amorphous Ga<sub>2</sub>O<sub>3</sub> (a-Ga<sub>2</sub>O<sub>3</sub>), Ga atom (bonded to 5 O; 2.42 Å from the defect) at an O vacancy holding two H (charge +2; as one H on metal and a hydroxyl; the missing O was bonded to 3 Ga; nearest metals Ga at 1.7 Å, Ga at 2.1 Å, Ga at 2.9 Å, Ga at 3.3 Å and Ga at 3.4 Å) | DFT-r2SCAN (remark: not checked against measurements; a learned potential made the glass; without the cell's charged background, about 0.2 eV higher per unit of positive charge; with the core hole its sign may differ) | initial-state ΔBE(Ga 1s) vs. the Ga mean in the defect-free film: -0.16 eV | initial-state gallium 1s core-electron binding energy minus that of the same atom without the defect: 0.53 eV